YFeB [#129], at 8 GPa by DFT-PBEsol (remark: doubtful) => minimum first-shell distance around B 2.025 angstrom, distance from B to its farthest first-shell neighbor 2.025 angstrom
VMo₂TaSe₈ [#156], -0.75% uniaxial strain along [11-20] by r2SCAN+rVV10 => density of states N(E) averaged over approximately EF ± 0.4 eV 0.198 states/eV per atom, spin polarization P close to the Fermi level -9.98 %, maximum local spin moment 1.134 μ_B, strain energy per atom 0.583 meV atom⁻¹, uniaxial stress σ (positive in tension) -1.184 GPa
CoNi2Si4 [R-3m], on the lattice of PtNi2Si4 by DFT (LDA) => density of states N(E) averaged over approximately EF ± 0.2 eV 0.416 states/eV per atom
GdAgOTe [#129] by DD-r2SCANH => net magnetic moment μ 1.75 μ_B/atom
Rh₃ReAs₄ [#6] by DFT-r2SCAN => bulk elastic modulus 178 GPa
Mg₂SiO₄ [#164], -2.4% biaxial strain in the (0001) plane, other dimensions held by DFT-r2SCAN => electron effective mass m* 0.43 m₀
PbSrBiSbO6 [F-43m] by PET-MAD-S 1.6 (machine-learned potential) => lowest q = 0 optical phonon frequency ν_opt (minus sign if imaginary) -205.1 cm^-1
Ti₄Mn₃Fe [#139], -1.6% uniaxial strain along [001] by DFT-PBEsol => density of states N(E) averaged over approximately EF ± 0.4 eV 1.039 states/eV per atom, strain energy per atom 3.533 meV atom⁻¹, uniaxial stress σ (positive in tension) -5.392 GPa
Ta₃Mo₅ [#123] by HSE12s => bulk elastic modulus 262 GPa
MnAl [#221], -0.75% uniaxial strain along [111] by WC => density of states N(E) averaged over approximately EF ± 0.2 eV 1.028 states/eV per atom, mean carrier speed at the Fermi energy 2.669 10⁵ m/s, spin polarization P close to the Fermi level -82.55 %, maximum local spin moment 1.816 μ_B, strain energy per atom 0.589 meV atom⁻¹, uniaxial stress σ (positive in tension) -2.055 GPa; vs measured: unstrained MnAl (τ, P4/mmm): ordered moment = 1.94 μB (for Mn)
CaPbTe2 [P4/mmm], on the lattice of CaSnTe2 by DFT-r2SCAN => electron effective mass m* 0.15 m₀
BaCu₃InS₄ [#40] by PET-OMat-S (machine-learned potential) (remark: without LO-TO splitting) => maximum zone-center phonon frequency (no LO-TO splitting) 323 cm^-1
Cs₂LiMnI₆ [#164] by PBEsol+SOC => net magnetic moment μ 0.40 μ_B/atom
ZnTi₂Te₄ [#12] by DFT-r2SCAN => computed band gap Eg 0.00 eV
Hf₄GaO₈ [#216], -1% biaxial strain in the (001) plane by DFT-PBEsol => density of states N(E) averaged over approximately EF ± 0.4 eV 0.223 states/eV per atom, strain energy per atom 1.118 meV atom⁻¹, average in-plane stress (tensile positive) -1.147 GPa
Co₂Ir₄GaAl [#123] by DFT (LDA) => bulk elastic modulus 279 GPa